Computed values

Compound; Space group; System; Theory; Remark; Substitutional energy [eV]
ordered PtS0.5Se1.5; P3m1; Te at the Se position (Te_Se) (site 1 of 3), substituted fraction x = 1/12; r2SCAN meta-GGA; doubtful: it includes the strain energy of another functional's geometry; 0.22
rutile ZnF2; P42/mnm; Au at the Zn position (Au_Zn), substituted fraction x = 1/8; DFT (PBE); -; 5.11
MnP-type PtSi; -; Co at the Pt position (Co_Pt), substituted fraction x = 1/16; PET-OMat-S (machine-learned potential); -; 0.24
Ca3TiCBi2; P-6m2; Ge substituting for Bi, 1 in 8; DFT (PBEsol); doubtful: it includes the strain energy of another functional's geometry; 0.40